DFT results

LAK on r2SCAN geometries predicts that an O atom (bonded to 1 Ga and 2 Zn; 3.84 Å from the defect) at an O vacancy holding two H (charge +2; as one H on metal and a hydroxyl; the missing O was bonded to 2 In and 1 Zn; nearest metals In at 2.0 Å, In at 2.3 Å, Zn at 2.7 Å, Ga at 3.4 Å and Ga at 3.6 Å) in amorphous InGaZnO4 (remark: such values missed their lab check; a learned potential made the glass; the structure isn't a minimum in HSE06) has a quadrupole coupling C_Q of ¹⁷O of 4.30 MHz.